Calculated properties

According to r2SCAN+rVV10, the reaction 1/2 I2(g) → I(surface) on initially bare Pt(111), after adsorbing 11.2 I per nm² (0.80 nm² cell) (remark: this method missed its lab check; a rebuilt layer, which a real surface needn't reach; r2SCAN+rVV10's magnetism here may be an artefact) has an incremental reaction energy, averaged from 7.5 per nm² up to this coverage of -0.34 eV.

According to RPBE//r2SCAN+rVV10, the reaction 1/2 I2(g) → I(surface) on I adsorbed on clean Al(100), coverage 9.4 nm⁻² (1.27 nm² cell) (remark: r2SCAN+rVV10 missed its lab check; a rebuilt layer, which a real surface needn't reach) has an average ΔE of reaction over the coverage range from zero to the present coverage of -0.95 eV and an incremental reaction energy, averaged from 6.3 per nm² up to this coverage of -0.69 eV.